crystal, symmetry, method, result
orthorhombic Pt2MnIn, Pmmn, r2SCAN+SOC, MAE per unit volume 4.28 MJ/m³; magnetocrystalline anisotropy energy 1.7 meV per magnetic atom
orthorhombic HfTiTa2B4, Pmm2, r2SCAN, unscreened Drude plasma energy 4.13 eV; minimum unscreened ħω_p over polarizations 2.85 eV; lowest plasmon frequency 21.99 eV; αs (opaque sample) 47 %; luminous transmittance T_lum for a 10 nm thin film 27 %; width of the photon-energy range with hyperbolic dispersion 0.00 eV